When a Te substitutional on P in B8 aluminum phosphide (1/18 substitution) is calculated with DFT (PBEsol), the density of states within about 0.4 eV of the Fermi level is 0.111 states/eV per atom. We ran r2SCAN+rVV10 on a two-dimensional (2D) nanosheet of CrF₆InSn [P3, no. 143] (1-layer) (remark: doubtful) and found that its formation energy is -2.50 eV per atom. We ran DFT (PBEsol) on Pt₁₆Si₉Zn₂ [P1, no. 1] (well-separated dopants) and found that its density of states within about 0.4 eV of the Fermi level is 0.253 states/eV per atom. When the (100) surface of Cd5Se2Te3 [Imm2] (6.7 Å film) is calculated with DFT (PBEsol), the calculated smallest direct gap is 1.478 eV. When a Pb substitutional on In (next to 1 As and 3 Sb) in AlAsInSb [P3m1, no. 156] (1/8 substitution) is calculated with r2SCAN+rVV10, the substitution energy is 1.28 eV. When neutral Sn on the Ru site in Ru₃S₂Sn₂ [R3̄m, no. 166] (28 atoms per supercell) is calculated with DFT (r2SCAN), the largest shift of a host atom is 0.601 Å. We ran HISS on CHf₂Zn [P6₃/mmc, no. 194] and found that its density of states within about 0.2 eV of the Fermi level is 0.340 states/eV per atom. When a neutral Ti monovacancy in CuS₄TiZr [Imma, no. 74] (28 atoms per supercell) is calculated with WC, the density of states within about 0.4 eV of the Fermi level is 0.236 states/eV per atom. We ran WC on a Ta substitutional on W in Ir₃W [Pm3̄m, no. 221] (1/8 substitution) and found that its density of states within about 0.4 eV of the Fermi level is 0.699 states/eV per atom. When Au₂InLa [P6₃/mmc, no. 194] is calculated with DFT (r2SCAN), the volume is 23.9 Å³ per atom. When the PtTeY₂(112̄0) surface [R3̄m, no. 166] (t_film = 4.1 Å) is calculated with hybrid DFT (HSE06), the electron affinity is 3.33 eV. We ran DFT (r2SCAN) on a neutral Sc monovacancy in Mg₂O₆ScV [R3, no. 146] (40 atoms per supercell) and found that its calculated widest gap near the Fermi level is 1.105 eV and its calculated gap between filled and empty levels is 1.105 eV. We ran DFT (r2SCAN) on neutral Ga on the Cu site (site 2 of 2) in ordered Cu₃In₀.₅Ga₀.₅ [P6̄m2, no. 187] (vs. pure elements, 24 atoms/cell) and found that its formation energy is 0.10 eV. We ran DFT-LDA on a vanadium substitutional on Si in AlCNSi [P3m1, no. 156] (1/18 substitution) (remark: doubtful: it includes the strain energy of another functional's geometry) and found that its substitution energy is 2.40 eV. When the Ga₂Sr₅(1 0 0) surface [C2/c, no. 15] (t_film = 9.0 Å) is calculated with DFT (r2SCAN), the work function is 2.39 eV. We ran DFT (PBEsol) on a Ga substitutional on Sn (site 1 of 2) in Ba₄O₁₀Sn₃ [I4/mmm, no. 139] (1/6 substitution) (remark: doubtful: the moment doesn't fit the electron count, so bands are partly filled on this k-mesh) and found that its net spin moment of the cell is 0.875 μB and its largest spin moment on one atom is 0.115 μB. When the (101) surface of HfO2 [P42/nmc] (8.8 Å film) is calculated with DFT (PBEsol), the calculated smallest direct gap is 4.380 eV. When bulk HfO2 (phase not stated) is measured, the smallest direct gap is 5.9 eV. When the (100) surface of CaAgCuSi2 [I-4m2] (4.1 Å film) is calculated with PET-OMat-S (machine-learned potential), the surface energy is 0.94 J/m². When the CdF₆Hf(0 0 1) surface [Fm3̄m, no. 225] (t_film = 4.2 Å) is calculated with DFT (r2SCAN), the ionization energy is 9.50 eV. We ran MS-B86bl on a C substitutional on O (5-fold site) in YAP (yttrium orthoaluminate) (1/24 substitution) (remark: doubtful: it includes the strain energy of another functional's geometry) and found that its substitution energy is 8.73 eV. When the CoCuRu₂(112̄0) surface [P6̄m2, no. 187] (t_film = 3.9 Å) is calculated with DFT (PBEsol), the calculated band gap is 0.00 eV. We ran DFT (r2SCAN) on a Li substitutional on Cu in Cu₂MgO₃ [Pmmn, no. 59] (1/16 substitution) and found that its lattice constant a is 4.013 Å, its lattice constant b is 9.315 Å, its lattice constant c is 3.172 Å, its mean distance from the doped site to its 4 nearest neighbours is 2.042 Å and its change in volume per atom is -0.781 %. When N substituting for S in β-HgS [F-43m] (1 in 16) is calculated with DFT (r2SCAN), the substitution energy is 3.68 eV. We ran DFT (r2SCAN) on Au₄Pd₃ [Immm, no. 71] and found that its volume is 16.4 Å³ per atom.